Computed values

At the DD-PBE0 on HSE06 geometries level, the vacancy-tungsten pair (Va_Zr–W_Hf) in HZO in Pc, no. 7 (polar orthorhombic phase, Hf and Zr in alternate (001) planes, charge -1, spin 1/2, about C1 symmetry, nucleus: Zr with 7 O at 2.00 to 2.29 Å, 2.13 Å from the atom with the most spin) (remark: this charge is never the stable one) shows a ⁹¹Zr quadrupole coupling constant CQ of 31.7 MHz and a site spin magnetisation (Voronoi-cell integration) of -0.013 electrons. According to DD-PBE0 on HSE06 geometries, Ge on Zr's site next to Sr on Zr's site in monoclinic ZrO2 in P21/c (charge -1, spin 1/2, about C1 symmetry, nucleus: Zr with 7 O at 2.07 to 2.21 Å, 2.16 Å from the atom with the most spin) (remark: this charge is never the stable one; the sign means little, as η is near 1) has a ⁹¹Zr quadrupole coupling constant CQ of -23.8 MHz.